First-principles data

crystal & space group & method & result \\
\hline
trigonal potassium lanthanum hexacyanoferrate(II) & P3̄1c & r2SCAN & electron density of states mass 39 m_e; effective density of conduction states at 300 K 6.1e+21 per cm³; distance to the next conduction band 0.00 eV; hole mass 6.7 m_e; hole density of states mass 10 m_e; effective density of valence states at 300 K 7.9e+20 per cm³ \\
monoclinic NiH₂F₆ & C2/c & r2SCAN+U & electron density of states mass 38 m_e; effective density of conduction states at 300 K 5.8e+21 per cm³; distance to the next conduction band of its spin 0.00 eV; hole mass 21 m_e; hole density of states mass 14 m_e; effective density of valence states at 300 K 1.3e+21 per cm³ \\
tetragonal FePtInO₆ & P4₂nm & r2SCAN+U & electron density of states mass 5.6 m_e; effective density of conduction states at 300 K 3.4e+20 per cm³; distance to the next conduction band of its spin 0.06 eV; hole mass 3.8 m_e; hole density of states mass 8.0 m_e; effective density of valence states at 300 K 5.6e+20 per cm³ \\
monoclinic NaSr₂SbBr₈ & P2/m & r2SCAN+rVV10 & electron density of states mass 2.7 m_e; effective density of conduction states at 300 K 1.1e+20 per cm³; distance to the next conduction band 0.24 eV; hole mass 1.5 m_e; hole density of states mass 1.5 m_e; effective density of valence states at 300 K 4.4e+19 per cm³ \\